DFT results

* PtLi5 (C2/m): PBEsol average DOS within approximately ±0.2 eV of the Fermi level 0.393 states/eV per atom
* CaNbS3 (Pm-3m): HSE06 average DOS within approximately ±0.2 eV of the Fermi level 0.229 states/eV per atom